SrLa2WO7 (P21/c)
functional: HSE
volume: 14 Å³/atom